First-principles data

1. gaseous Mo(CO)6⁻, doublet, anion of: hexacarbonylmolybdenum: ωB97X-D3(BJ) ZPE 1.266 eV
2. hafnium silicide HfSi [Pnma], 0.2 at.% excess Si: r2SCAN + dilute-defect thermodynamics (remark: this method missed its lab check on diffusion in compounds; a lower path may exist) effective activation energy for diffusion along b via the Si antisite-vacancy pair at 300 °C (formation + migration) 3.10 eV, apparent activation energy for b-axis diffusion at 300 °C, Hf interstitial mechanism, formation plus migration 11.52 eV